First-principles data

## HfMoTi$_2$O$_8$ (space group Cmm2)
SCAN results
remark: doubtful: it includes the strain energy of another functional's geometry
ΔH$_f$: -3.16 eV atom⁻¹

## ZrNbPt$_2$ (space group Amm2)
DFT-r2SCAN results
mass per unit volume: 13.56 g/cm3
mean nearest-neighbour (NN) spacing: 2.737 Å
lattice parameter along the a axis: 4.666 Å
length of lattice vector b: 2.893 Å
lattice constant c: 10.42 Å
avg. NN distance at the Pt site (9 neighbors): 2.833 Å

## Mg$_5$ZnP$_2$BiAs (space group Amm2)
DFT-PBEsol results
mass per unit volume: 3.777 g/cm3
mean nearest-neighbour (NN) spacing: 2.512 Å
lattice parameter along the a axis: 6.478 Å
length of lattice vector b: 8.543 Å
lattice constant c: 8.464 Å
average distance from the Mg site to the atoms in its nearest-neighbour shell: 2.637 Å

## LaSb2 (space group Cmcm), +1% biaxial strain in the (001) plane
DFT-PBEsol results
first-shell La bond distance (max.): 3.695 Å
lattice strain Δd/d$_0$ of the (001) planes: -0.944 %